{"compound": "4H-CSi", "space_group": "P63mc, no. 186", "system": "Ge atom occupying a Si lattice site, 4H structure, h site of the Si sublattice, 1 × 10^20 charge-neutral defects per cm³", "method": "HSE06 (partly with r²SCAN force constants) + T-matrix and Boltzmann transport", "remark": "the same calculation in r2SCAN missed its lab check", "average inverse relaxation time for phonon-defect scattering at 2 THz (force-constant change ΔK only) [ns⁻¹]": 0.0016, "average inverse relaxation time for phonon-defect scattering at 3 THz (force-constant change ΔK only) [ns⁻¹]": 0.011, "average inverse relaxation time for phonon-defect scattering at 4 THz (force-constant change ΔK only) [ns⁻¹]": 0.044, "average inverse relaxation time for phonon-defect scattering at 6 THz (force-constant change ΔK only) [ns⁻¹]": 0.45, "average inverse relaxation time for phonon-defect scattering at 8 THz (force-constant change ΔK only) [ns⁻¹]": 4.2, "average inverse relaxation time for phonon-defect scattering at 12 THz (force-constant change ΔK only) [ns⁻¹]": 5.4}